Computed values

We ran Meep, on r2SCAN+U with the gap of HSE06 on silver copper oxide (Ag2CuO4) (Pc, #7) and found that its WGP ER (λ = 365 nm) is 32.4 dB and its TM transmittance of the wire-grid polarizer at 365 nm is 64 %.

We ran r2SCAN+rVV10 on a (310) slab of indium oxide (In3O4) (Fd-3m, #227) and found that its surface energy per unit area is 0.74 J/m2.

When calcium yttrium telluride (CaY3Te4) (Pm-3m, #221) is calculated with DFT-PBEsol, the cell volume per atom is 28.5 Å³/atom.

When strontium lanthanum titanium nitride (SrLaTiN3) (C2/c, #15) is calculated with DFT-r2SCAN, the ΔHf is -1.60 eV atom⁻¹.

When cesium thallium tin sulfide (CsTl3Sn4S6) (P21, #4) is calculated with r2SCAN+rVV10, the theoretical density is 5.75 g/cm³, the energy above the convex hull of competing phases is 12 meV per atom and the crystal binding energy relative to isolated atoms is 3.47 eV atom⁻¹.

When Rh2WO6 (P321) is calculated with r2SCAN+U, the calculated smallest valence-to-conduction band separation at the same k-point is 1.43 eV.

When magnesium rhodium silicide (Mg2RhSi2) (C2/m, #12) is calculated with DFT-r2SCAN, the G is 48 GPa and the Young's modulus is 124 GPa.

When Cu2Sb-type manganese aluminum germanide is calculated with DFT-r2SCAN, the bulk elastic modulus is 110 GPa.